An ordered monolayer of the aminosilane C11H19NSi (O-H* + R-SiMe2(NMe2) → O-SiMe2R* + HNMe2, R = benzyl) on hydroxylated α-quartz SiO2(0001) (9.7 geminal silanols/nm²) (grafting density 3.25 molecules/nm², 2 per simulation cell) was studied in BEEF-vdW on rev-vdW-DF2 geometries (remark: not checked against measurements), where its energy change per molecule on reaction of the gas with the uncoated surface (negative if energy is released) equals -0.16 eV.

Within RPBE ΔSCF on r²SCAN+rVV10 geometries, a W atom (bonded to O and 4 Cl, and to O of the surface) of intact adsorbed WOCl4 on O-precovered Ru(0001) (0.25 ML, hcp sites, 2×2) (adsorbate coverage of 0.99 per nm²) (remark: not checked against measurements; at best metastable, as a reacted form is lower; less sure for a transition metal in a compound) is found to have an E_B(W 4f7/2) + φ(adsorbate-free surface) − E_B(W 4f7/2 of gaseous WOCl4, site bonded to O and 4 Cl) of -4.22 eV.

The reaction Ca-O + NH3 → Ca-NH2 + H-O of one molecule with one Ca-O bond in amorphous CaMgSi2O6 (at one 2.44 Å bond picked as typical, with the attacked Ca bonded to 5 O, and the leaving O to 1 Si, 1 Mg and 2 Ca at angles of 90°, 95° and 123° to the bond) was studied in transition-state theory on r²SCAN+rVV10 (remark: not checked against measurements; a learned potential made the glass; other bonds change too; may be several orders of magnitude too high; the search is unsure in glasses with a metal; a higher saddle may lie on the way; no tunnelling or back reaction), where its log₁₀ of the elementary-step rate constant in s⁻¹ once the molecule has reached the bond, at 25 °C equals -16.8 and its lg r at 25 °C (reaction frequency r per bond in s⁻¹, gas uptake equilibrated at 1 bar) equals -31.4.

the gas-phase oxidative addition TaHCp2 + SiH4 → TaH2(SiH3)Cp2 was studied in PBE0-D3(BJ) on a saddle from the learned potential OrbMol-v2 (remark: not checked against measurements; DFT didn't confirm this saddle; strong spin-orbit coupling is left out), where its triplet TS2 electronic energy versus separated reactants, 2-step path equals 73.2 kJ mol⁻¹.